- intermetallic PtAgRu<sub>4</sub> (space group P4/mmm, no. 123): DFT (PBE) D<sub>calc</sub> 10.65 g/cm³, average nearest-neighbor distance 2.556 Å, unit-cell edge length a 4.329 Å, lattice constant c 5.884 Å, average Ru-site bond length (10 nearest neighbors) 2.861 Å
- ordered Ge<sub>0.375</sub>Si<sub>0.625</sub> (space group Pmm2, no. 25), +3% (001) biaxial strain: DFT (PBEsol) lowest q = 0 optical phonon frequency ν<sub>opt</sub> (minus sign if imaginary) 96.12 1/cm